DFT results

formula, space group, method, remark, result
hexagonal Ba3Sr4IClF12, P-6, r²SCAN, -, energy of formation -3.94 eV/atom
Ni7Pt4Te, I4/mmm, r²SCAN, the magnetic order is undecided, net moment 0.55 μB/atom